sinoite (Si2N2O), complex formed by F substituting for O and a Si vacancy defect, charge state -3, C1 symmetry by r2SCAN => F-Si bond distance at the defect site 1.576 Å, net μ_spin 0 Bohr magnetons
Mo in Im-3m, step running along [0-11] that results from misorientation towards (100) on the (211) surface, no reconstruction, monolayer-high, from the (411) vicinal surface with 4.5 Å wide terraces by LDA on rescaled PBEsol geometries (remark: such dipoles came out smaller than the few measured ones) => dipole moment per step-edge period μ_step (positive for a work function decrease) 0.138 D
cation–anion codoped Pca2₁ HfO2 (Al on 12.5% of cation sites, F on 6.25% of anion sites), zero external stress, random alloy modelled by one Hf28Al4O60F4 SQS by r2SCAN+rVV10 (remark: a more distorted form of the stress-free polar phase is lower) => tr(ε^S)/3 (static, relative) 21.5, low-frequency dielectric constant along [100], the long axis, at constant strain 17.8, ε22(0), electronic plus ionic, at fixed strain 21.2, polar-axis (c) static dielectric constant, strain-clamped 25.4
dried a-SiO2 with strained, exposed Si sites and 1.4 free OH/nm², HfCl4 adsorbed on a full inhibitor layer of aniline (bound by aniline → C6H6N* + H*; 1.4 per nm²), surface cell area 1.45 nm², p = 10 Pa by transition-state theory on r2SCAN+rVV10 (remark: not checked against measurements; one patch of a glass that a learned potential made; the slab has a lower form; with estimated vibrations) => log10 of the equilibrium fractional coverage by the intact molecule at 250 °C, ignoring reactions -2.4
isolated system of one neutral zinc atom and one neutral rhodium atom, lowest state found, V(r)/(Z_1Z_2e²/4πε_0r) by scalar-relativistic r2SCAN (remark: not checked against measurements) => screening function χ at an internuclear separation of 0.7 Å 0.0216, screening function χ at an internuclear separation of 0.8 Å 0.0146, screening function χ at an internuclear separation of 0.9 Å 0.0102, screening function χ at an internuclear separation of 1 Å 0.00708, screening function χ at an internuclear separation of 1.1 Å 0.00491, screening function χ at an internuclear separation of 1.2 Å 0.00338
YMgCu4 intermetallic in F-43m, cell and coordinates from the r²SCAN meta-GGA by r2SCAN with spin–orbit coupling + Boltzmann transport with a constant mean free path (remark: not checked against measurements) => Δρ⊥/ρ0 (orbital, averaged over three axes, Bλ = 100 T·nm) 0.92 %, Δρ⊥/ρ0 (orbital, averaged over three axes, Bλ = 1000 T·nm) 28 %, orbital Δρ∥/ρ0 averaged over three axes at Bℓ = 100 T·nm 0.38 %, orbital Δρ∥/ρ0 averaged over three axes at Bℓ = 1000 T·nm 9.1 %
water-induced Si–O bond scission in aqueous Si(OH)3-OSiH3 (a molecular model of SiO2), microsolvated by 6 additional waters, in pure water, associative channel by ωB97M-V/SMD//B3LYP-D4 (remark: this method missed its lab check) => electronic energy of the pre-reaction complex with respect to the separated reactants -59.2 kJ/mol, ΔE_elec of TS1 (Si–O formation, H transfer) vs. separated reactants 1.3 kJ/mol, Eel(INT1, adduct) − Eel(separated reactants) -1.7 kJ/mol, electronic energy of the second transition state (hydrogen transfer) with respect to the isolated reactants 11.3 kJ/mol, electronic energy change on forming the second intermediate (an adduct) from the isolated reactants 4.8 kJ/mol, relative electronic energy of TS3 (Si-O scission, separated reactants set to zero) 3.4 kJ/mol
surface reaction CH3N(C)CH2CH2N(C)CH2_ads → CH3N(C)CH2CH2NC_ads + CH2_ads at the Al/Co-terminated (110) surface of CoAl by rev-vdW-DF2 => length of the breaking N-C bond in the transition state 2.00 Å, ν‡ (magnitude of the imaginary frequency, fixed slab) 514 cm⁻¹, net QTAIM charge on the adsorbate in the transition state -1.66 e, zero-point energy contribution to the forward activation barrier -0.11 eV